Simulation summary

| crystal | symmetry | method | electron occupation of the 5p subshell per cesium atom | Cs 5p-band center vs. VBM (occupied states) [eV] | Cm 6d electron count per atom (filled states) | Cm 5f electron count per atom (filled states) | mean energy of filled Cm 5f states referenced to the top of the valence band [eV] | electron occupation of the 3p subshell per sulfur atom |
|---|---|---|---|---|---|---|---|---|
| CsCmS2 | R-3m | r2SCAN+rVV10 | 5.9 | -8.12 | 1.8 | 7.1 | -2.03 | 4.8 |